* polar orthorhombic (Pca21) Hf0.5Zr0.5O2 with Gd on 6.25% of the cation sites, Ge on 3.12% of the cation sites and compensating vacancies on 1.56% of the O sites, stress-free, one quasi-random Zr15Hf14Gd2GeO63 cell: r²SCAN+rVV10 ⟨δ_polar⟩ of the anions from fluorite sites 0.250 angstrom